Calculated properties

formula & space group & method & volume [Å³ per atom] \\
\hline
hexagonal Ca$_{6}$GaN$_{5}$ (calcium gallium nitride) & P6$_{3}$/mcm, #193 & r²SCANh & 17.2 \\
Mn3Cr4As2Te6 & R-3m & r²SCAN+rVV10 & 22.7 \\